First-principles data

CaHgGeSe₃ (space group P6̄, No. 174), point defect In_{Ge}, 1 in 6 by r2SCAN meta-GGA => substitution energy -0.6 eV
GeSe₂ (space group Fdd2, No. 43), point defect Sb_{Ge} (site 1 of 2), 1 in 12 by DFT (PBE) (remark: doubtful: it includes the strain energy of another functional's geometry) => substitution energy 0.7 eV